Calculated properties

We ran r²SCAN ΔSCF on r²SCAN+rVV10 geometries on an F atom (in ClF2; bonded to Cl; F-Cl 1.64 Å) of reacted ClF3 (split into ClF2HO (with OH from the slab, with no bond to the surface) and F (on Si)) on α-cristobalite SiO2(101) with 4.9 single silanols per nm² (coverage 0.61 per nm²) (remark: not checked against measurements; other products may be lower; less sure, as electrons probably drifted into a level that the hole pulls down) and found that its shift in fluorine 1s binding energy from the average for nonequivalent fluorine atoms bonded to chlorine in ClF₃ vapor is -0.76 eV and its final-state (screening) part of the F 1s shift (relative to F bonded to Cl in gaseous ClF3, the mean over its unlike such atoms) is -0.94 eV.
We ran PBEsol ΔSCF on r²SCAN+rVV10 geometries on an F atom (in CF; bonded to C) of reacted CF2 (split into CF (on Al and O) and F (on Al)) on clean α-Al₂O₃(0001) (at a coverage of 0.73/nm²) (remark: not checked against measurements; other products may be lower) and found that its F 1s XPS chemical shift referenced to the F atom bonded to C in the free CF₂ molecule is -2.90 eV.
We ran r²SCAN ΔSCF on r²SCAN+rVV10 geometries on an F atom (bonded to 3 Ru of the surface) of adsorbed atomic F on bare Ru(0001) (coverage 0.99 per nm²) (remark: not checked against measurements) and found that its ΔBE(F 1s) vs. F bonded to H in HF(g) (adsorbate-free surface work function Φ added) is -6.11 eV, its initial-state term of ΔEB(F 1s) relative to F attached to H in HF gas, after adding the work function Φ of the adsorbate-free surface is -0.06 eV and its electronic relaxation part of the work-function-corrected fluorine 1s XPS shift vs. F attached to H in HF vapour (Φ of the adsorbate-free surface added) is -6.05 eV.